compound  symmetry  case  method  remark  result  observed
zinc-blende ZnS  -  -  TASK  -  hole eff. mass (directional harmonic avg.) 0.443 m_e  hole mass 0.59 m_e (zincblende, 300 K)
rock-salt magnesium selenide  Fm-3m, #225  -  PBEsol  -  hole eff. mass (directional harmonic avg.) 0.343 m_e  -
AlBNP  P3m1, #156  +1% uniaxial deformation along [11-20]  rSCAN  -  hole eff. mass (directional harmonic avg.) 0.374 m_e  -
InBPSb  R3m, #160  biaxially strained by +3% in the (0001) plane  r2SCAN+rVV10  -  hole eff. mass (directional harmonic avg.) 0.132 m_e; energy relative to the unstrained structure 19.58 meV/atom; average in-plane stress (tensile positive) 4.629 GPa  -
MgLi2O2  P-3m1, #164  -  r2SCAN+D3(BJ)  -  hole eff. mass (directional harmonic avg.) 1.278 m_e  -
NaNCO  R3m, #160  -  MS2  -  hole eff. mass (directional harmonic avg.) 2.352 m_e  -
silicon(IV) selenide  P41212, #92  -  PBE  -  hole eff. mass (directional harmonic avg.) 0.611 m_e  -
defect chalcopyrite mercury gallium telluride  I-4, #82  -  r2SCAN  -  hole eff. mass (directional harmonic avg.) 0.200 m_e  -
Nb2Fe2SbAs  P-4m2, #115  -  LDA  -  hole eff. mass (directional harmonic avg.) 0.983 m_e; formation energy referenced to the F-43m phases of NbFeSb and NbFeAs 33.86 meV/atom  -
ScAlGaN3  P3m1, #156  -  LDA  -  hole eff. mass (directional harmonic avg.) 0.689 m_e  -
TiSiC2  P3m1, #156  +1.5% uniaxial deformation along [11-20]  LDA  doubtful: the k-points may have missed a band edge, or a crossing of bands  hole eff. mass (directional harmonic avg.) 0.372 m_e  -
B2AsSb  R3m, #160  at 8 GPa  LDA  -  hole eff. mass (directional harmonic avg.) 0.232 m_e  -